1. K2TaNbO6 [Fm-3m]: MACE-MPA-0+D3(BJ) (machine-learned potential) volume per atom 13 A^3/atom
2. rhombohedral ordered Mg<sub>0.5</sub>Zn<sub>0.5</sub>O(10-10) surface [R-3m], 5.3-Å-thick slab: PBEsol (remark: doubtful: it includes the strain energy of another functional's geometry) γ<sub>surf</sub> 1.7 J m-2
3. C49 TiSi2 [Cmcm], (001) surface, 3.6 Å film: LDA work function 4.5 eV; vs observed: TiSi2 (Fddd): work function 4 eV
4. TiSi [Cmmm], (100) surface, 5.4 Å film: LDA (remark: doubtful: it includes the strain energy of another functional's geometry) γ<sub>surf</sub> 2.0 J m-2
5. monoclinic Sn<sub>5</sub>PbC<sub>2</sub>Ge<sub>4</sub> [C2]: PET-OMAD-S (machine-learned potential) bulk modulus 63 GPa
6. orthorhombic AlB<sub>2</sub>P<sub>3</sub>(110) surface [Cmc2<sub>1</sub>], 10.3-Å-thick slab: PBE0@PBE calculated minimum direct band gap 3.019 eV
7. monoclinic SnGe<sub>2</sub>Si<sub>3</sub>N<sub>8</sub> [Pm]: HSE06@PBE calculated maximum bandgap in the neighbourhood of the Fermi energy 3.894 eV, calculated highest occupied to lowest unoccupied eigenvalue gap 3.894 eV
8. Na3SbSe2S2 [Fmm2]: AM05 (remark: doubtful: it includes the strain energy of another functional's geometry) formation energy from the elements -0.7 eV atom⁻¹